DFT results

- the reaction HCOOH* → HCO* + OH* on Ir(211) precovered with 1.6 (MeCp) per nm², 1.82 nm² cell: optB88-vdW//rev-vdW-DF2 (remark: the same calculation in rev-vdW-DF2 missed its lab check on clean surfaces' barriers) E_a from the adsorbed reactant 0.45 eV, reverse barrier referenced to the products adsorbed separately 1.30 eV
- reaction AlH2(MeCp)* → AlH2* + (MeCp)* on Al-terminated D023-ZrAl3(110): optB88-vdW//rev-vdW-DF2 (remark: the same calculation in rev-vdW-DF2 missed its lab check) E_a from the adsorbed reactant 0.63 eV, transition-state energy relative to the gas-phase reactant -1.94 eV
- cleavage of fluorine from surface-bound AlF3, with AlF2 and F both staying adsorbed, on Ni2Al3(10-11) terminated by aluminum: rev-vdW-DF2 (remark: this method missed its lab check) E_a from the adsorbed reactant 0.79 eV, transition-state energy relative to the gas-phase reactant -1.80 eV
- Si2H6(ads) → SiH3SiH2(ads) + H(ads) on Me-amd-precovered (3.2 nm⁻²) Co/Si-terminated CoSi(100), 1.56 nm² cell, Me-amd: N,N'-dimethylacetamidinate: rev-vdW-DF2 (remark: this method missed its lab check on clean surfaces' barriers; it may split as it lands; the layer has a lower arrangement that the search missed) E_a from the adsorbed reactant 0.11 eV
- surface reaction (CH3)2NNH2(ads) → N(CH3)2(ads) + NH2(ads) on CH2CHCH2-covered Ru(0001) (2.9 CH2CHCH2 per nm²), 1.02 nm² cell: r²SCAN+rVV10//rev-vdW-DF2 (remark: the same calculation in rev-vdW-DF2 missed its lab check on clean surfaces' barriers) E_a from the adsorbed reactant 0.49 eV, transition-state energy relative to that on the clean surface, both referenced to the gas phase 0.80 eV
- the reaction Ru(CH3)Cl(CO)3* → RuCl(CO)3* + CH3* on Al/Ru-terminated RuAl(110): rev-vdW-DF2 (remark: this method missed its lab check) E_a from the adsorbed reactant 1.13 eV
- WCl6* → WCl5* + Cl* on the Si-terminated tetragonal WSi2(112) surface with 3.2 N(CH3)2/nm² preadsorbed, 1.24 nm² cell: optB88-vdW//rev-vdW-DF2 (remark: the same calculation in rev-vdW-DF2 missed its lab check on clean surfaces' barriers; it may split as it lands) E_a from the adsorbed reactant 0.06 eV
- the reaction CH3CH2CHC* → CH3CHCHC* + H* on Rh(100): r²SCAN+rVV10//rev-vdW-DF2 (remark: the same calculation in rev-vdW-DF2 missed its lab check) E_a from the adsorbed reactant 0.42 eV
- reaction Sc(MeCp)3* → Sc(cyclo[C(CH2)CHCHCHCH])(MeCp)2* + H* on Al/Sc-terminated Al3Sc(111) precovered with 6.9 CH3 per nm², 2.03 nm² cell: optB88-vdW//rev-vdW-DF2 (remark: the same calculation in rev-vdW-DF2 missed its lab check on clean surfaces' barriers; the surface itself rearranges; the layer rearranges into a higher form than its reference, and a lower one may exist) E_a from the adsorbed reactant 1.37 eV, transition-state energy relative to the gas-phase reactant 0.56 eV
- the reaction Co(CH2CHCH2)(CO)3* → Co(CH2CHCH)(CO)3* + H* on Si-terminated CoSi2(111) precovered with 8.1 H per nm², 1.49 nm² cell: RPBE//rev-vdW-DF2 (remark: the layer has a lower arrangement that the search missed; the barrier may be far too high, as the path may not begin at the reactant's lowest pose; the reactant is unbound in this method, so this means little) E_a from the adsorbed reactant 0.82 eV
- reaction Al(CH3CH(CH2)CH3)3* → Al(CH3CH(CH2)CH3)2* + CH3CH(CH2)CH3* on Al-terminated θ-CuAl2(001) precovered with 1.6 dmap per nm², 1.83 nm² cell, dmap: 1-dimethylamino-2-propoxide: optB88-vdW//rev-vdW-DF2 (remark: the same calculation in rev-vdW-DF2 missed its lab check on clean surfaces' barriers; the layer rearranges into a higher form than its reference, and a lower one may exist; an adsorbed state may be short-lived; it may split as it lands; the surface itself rearranges) E_a from the adsorbed reactant 0.47 eV
- SiH3N(CH3)2* → N(CH3)2* + SiH3* on TaSi2(10-12) with Si termination and a CH3 precoverage of 7.9 per nm², 1.53 nm² cell: optB88-vdW//rev-vdW-DF2 (remark: the same calculation in rev-vdW-DF2 missed its lab check on clean surfaces' barriers; the surface itself rearranges; an adsorbed state may be short-lived; it may split as it lands; the layer has a lower arrangement that the search missed; the saddle has no imaginary mode on a rigid slab; the layer rearranges into a higher form than its reference, and a lower one may exist) E_a from the adsorbed reactant 1.60 eV
- reaction AlH(N(CH3)2)* → AlH* + N(CH3)2* on Al/Cu-terminated η2-CuAl(001) (axes b < c < a): rev-vdW-DF2 (remark: this method missed its lab check) E_a from the adsorbed reactant 1.00 eV
- the reaction cyclo[C(CHO)CHCHCHCH]* → cyclo[C(CO)CHCHCHCH]* + H* on Pt(111): r²SCAN+rVV10//rev-vdW-DF2 (remark: the same calculation in rev-vdW-DF2 missed its lab check) E_a from the adsorbed reactant 0.57 eV
- the reaction CH2CHCHC* → CHCHCHC* + H* on Si-terminated HfSi(210) (axes b < c < a): r²SCAN+rVV10//rev-vdW-DF2 (remark: the same calculation in rev-vdW-DF2 missed its lab check) E_a from the adsorbed reactant 1.04 eV
- decomposition of adsorbed AlH to Al and H adatoms over aluminum-terminated NiAl(100): optB88-vdW//rev-vdW-DF2 (remark: the same calculation in rev-vdW-DF2 missed its lab check) E_a from the adsorbed reactant 0.46 eV